{"compound": "Nb2Mo", "space_group": "I4/mmm", "method": "r2SCAN", "ΔEf [eV/atom]": -0.10}